Calculated properties

Ti<sub>8</sub>Mo<sub>2</sub>NiPt (I4/mmm, tetragonal) by GGA-PBEsol (remark: doubtful: the cell and its end members may not have kept one structure) → energy of mixing from Ti4MoNi and Ti4MoPt in the P4/mmm structure -4.172 meV/atom